Calculated properties

C2H24Co2N22O8 (space group P-1) by r²SCAN+rVV10 => effective mass of holes at an angle of 17° to [10−1] 3.4 m_e, effective mass of holes at an angle of 4° to [101] 10 m_e
Ba2Zn(BO3)2 (space group R-3m) by r²SCAN => in-plane (ab) hole effective mass 1.2 m_e, mh* (∥ c) 6.8 m_e
CaTi2O5 (space group Pmmn) by r²SCAN => b-axis hole effective mass 1.5 m_e, mh* along a 5.3 m_e, mh* (∥ c) 16 m_e
AcPuZrO6 (space group P-31c) by r²SCAN => in-plane (ab) hole effective mass 17 m_e, mh* (∥ c) 38 m_e
RbKPb2Sb2 (space group P3m1) by r²SCAN+rVV10 => in-plane (ab) hole effective mass 0.43 m_e, mh* (∥ c) 0.26 m_e
Na3AlS3 (space group P2_1/c) by r²SCAN => effective mass of holes at an angle of 12° to [101] 3.0 m_e, b-axis hole effective mass 7.7 m_e, effective mass of holes at an angle of 20° to [10−1] 11 m_e
Mg30CoMnO32 (space group P4/mmm) by r²SCAN+U => in-plane (ab) hole effective mass 27 m_e, mh* (∥ c) 1.8 m_e
LiAm3TaO6 (space group R-3c) by r²SCAN => in-plane (ab) hole effective mass 16 m_e, mh* (∥ c) 16 m_e
PrZn2PN4 (space group I-42m) by r²SCAN => in-plane (ab) hole effective mass 0.90 m_e, mh* (∥ c) 0.83 m_e
KLiBe2Cl6 (space group R-3) by r²SCAN+rVV10 => in-plane (ab) hole effective mass 7.4 m_e, mh* (∥ c) 17 m_e
RbNa2BN2 (space group I4/mmm) by r²SCAN => in-plane (ab) hole effective mass 3.6 m_e, mh* (∥ c) 1.8 m_e
Ho3PON4 (space group I4/mcm) by r²SCAN => in-plane (ab) hole effective mass 1.3 m_e, mh* (∥ c) 0.46 m_e
NaGd2WO6 (space group C2/m) by r²SCAN+U => m* of holes at 4° from the a-axis 13 m_e, b-axis hole effective mass 14 m_e
CuAu-ordered CuAlSe2 by r²SCAN+rVV10 => in-plane (ab) hole effective mass 0.50 m_e, mh* (∥ c) 1.5 m_e
CsBiFeCl6 (space group C2) by r²SCAN+U+rVV10 => m* of holes at 2° from the a-axis 3.5 m_e, b-axis hole effective mass 16 m_e, mh at 2° to the (001) plane normal 25 m_e
CaCl2F2 (space group C2/m) by r²SCAN+rVV10 => b-axis hole effective mass 0.97 m_e